DFT results

- LiCd₂AlTe₄ (I4̄2m): PBE0 calculated minimum direct band gap 2.997 eV
- TiTaIrNi₅ (Pmm2): HSE calculated band gap 0.00 eV
- Ti₂Nb₃Ru₅ (P4/mmm), at 2.5 GPa: r²SCAN volume change -1.010 %
- Mn₆ZnSnN₂ (P4/mmm): GGA-PBEsol density 8.367 g/cm^3, average nearest-neighbor distance 2.034 Å, cell parameter a 3.776 Å, unit-cell parameter c 7.542 Å, average Sn-site bond length (12 nearest neighbors) 2.689 Å
- LuIn₂BiTe₄ (P2/m): GGA-PBEsol Poisson's ratio νH in the Hill approximation 0.261, isotropic aggregate VP 2.928 km/s, shear sound speed (polycrystalline) 1.665 km/s, Debye temperature ΘD from the average sound velocity 173.8 K
- Ti₃WCu₂ (P4/mmm): r²SCAN E_f -0.03 eV per atom
- Rb3NbTe4 (I-43m): GGA-PBEsol (remark: doubtful) average ε∞ 5.658, n_avg (long-wavelength limit, mean over directions) 2.379
- B₄NP₂As (Pmm2): AM05 cell volume per atom 10.5 A^3/atom